Compound & Symmetry & System & Method & Remark & Highest optical phonon frequency at Γ [1/cm] \\
\hline
scandium indium aluminum nitride (Sc$_{3}$InAl$_{2}$N$_{6}$) & P4mm, no. 99 & (001) in-plane biaxial strain of +1.6%, no out-of-plane cell relaxation & DFT (PBE) & without LO-TO splitting & 781 \\
tantalum germanide (TaGe) & F$\bar{4}$3m, no. 216 & - & DFT (PBE) & without LO-TO splitting & 233 \\